First-principles data

Q: What does DFT-HSE06 give for a defect pair of a germanium-for-aluminum substitution and a lithium-for-aluminum substitution in 2H-AlN?
A: The E_b (Ge_Al^{+} + Li_Al^{0} -> (Ge_Al-Li_Al)^{+}, positive means attraction) is 0.28 eV, the E_b (Ge_Al^{+} + Li_Al^{-} -> (Ge_Al-Li_Al)^{0}, positive means attraction) is 0.73 eV and the E_b (Ge_Al^{+} + Li_Al^{2-} -> (Ge_Al-Li_Al)^{-}, positive means attraction) is 1.19 eV.

Q: What does r2SCAN+rVV10 give for the (10-10) surface of HgGeTe (P3m1) (ending in half a plane of Ge over Te and, on the other side, ending in half a plane of Ge over Hg)?
A: The surface energy γ̄ (mean of top and bottom surfaces) is 0.44 J m⁻² and the average isotropic surface stress (positive = tensile) is 0.1 N/m.

Task: estimate the DFT-r2SCAN result for the cubic AgInCr4Se8 (110) surface (F-43m) (outermost layer a half layer of Se, subsurface Cr and, on the other side, outermost layer a half layer of Se, subsurface AgInCr2Se4).
Answer: surface energy γ̄ (mean of top and bottom surfaces) 0.80 J m⁻² and average isotropic surface stress (positive = tensile) -0.2 N/m

Q: What does DFT-r2SCAN give for the monoclinic KHTeOF4 (001) surface (P2_1) (outermost layer F, subsurface TeF)?
A: The outward relaxation of surface F atoms relative to the slab center is -0.11 Å.